## cesium hexafluorovanadate(V) (CsVF6) in R-3m
r²SCAN+SOC results
energy separation of the spin-split valence bands: 0.00 meV
valence-band spin-splitting coefficient α: 0.00 eV Å
spin-orbit-induced spin splitting in the conduction band: 0.00 meV
CB spin-splitting coefficient α: 0.00 eV Å

## Al2H12N3O12P3 in C2/c
r²SCAN+SOC results
energy separation of the spin-split valence bands: 0.00 meV
valence-band spin-splitting coefficient α: 0.00 eV Å
spin-orbit-induced spin splitting in the conduction band: 0.00 meV
CB spin-splitting coefficient α: 0.00 eV Å

## BaO6TaV in P3
r²SCAN+SOC results
energy separation of the spin-split valence bands: 9 meV
valence-band spin-splitting coefficient α: 0.15 eV Å
spin-orbit-induced spin splitting in the conduction band: 3 meV

## C17H13FO4S in P-1
r²SCAN+SOC results
energy separation of the spin-split valence bands: 0.00 meV
valence-band spin-splitting coefficient α: 0.00 eV Å
spin-orbit-induced spin splitting in the conduction band: 0.00 meV
CB spin-splitting coefficient α: 0.00 eV Å

## kalsilite (AlKO4Si) in P63
r²SCAN+SOC results
energy separation of the spin-split valence bands: 12 meV
spin-orbit-induced spin splitting in the conduction band: 0.00 meV

## Ag2Cl6InTl in R3
r²SCAN+SOC results
energy separation of the spin-split valence bands: 4 meV
valence-band spin-splitting coefficient α: 0.13 eV Å
spin-orbit-induced spin splitting in the conduction band: 12 meV
CB spin-splitting coefficient α: 0.20 eV Å

## Rb2Ti2O5 in C2/m
r²SCAN+SOC results
energy separation of the spin-split valence bands: 0.00 meV
valence-band spin-splitting coefficient α: 0.00 eV Å
spin-orbit-induced spin splitting in the conduction band: 0.00 meV
CB spin-splitting coefficient α: 0.00 eV Å

## C6H13N15O5 in P-1
r²SCAN+SOC results
energy separation of the spin-split valence bands: 0.00 meV
valence-band spin-splitting coefficient α: 0.00 eV Å
spin-orbit-induced spin splitting in the conduction band: 0.00 meV
CB spin-splitting coefficient α: 0.00 eV Å

## CdIn2GeAs4 in I-42m
r²SCAN+SOC results
energy separation of the spin-split valence bands: 1 meV
valence-band spin-splitting coefficient α: 0.20 eV Å
spin-orbit-induced spin splitting in the conduction band: 0.00 meV
CB spin-splitting coefficient α: 0.09 eV Å

## MgGeBr4 in R-3m
r²SCAN+SOC results
energy separation of the spin-split valence bands: 0.00 meV
valence-band spin-splitting coefficient α: 0.00 eV Å
spin-orbit-induced spin splitting in the conduction band: 0.00 meV
CB spin-splitting coefficient α: 0.00 eV Å

## AcMgO6Tc in P312
r²SCAN+SOC results
energy separation of the spin-split valence bands: 170 meV
spin-orbit-induced spin splitting in the conduction band: 0.00 meV

## Ge2Hg3K2S8 in C2
r²SCAN+SOC results
energy separation of the spin-split valence bands: 9 meV
valence-band spin-splitting coefficient α: 0.15 eV Å
spin-orbit-induced spin splitting in the conduction band: 0.00 meV
CB spin-splitting coefficient α: 0.06 eV Å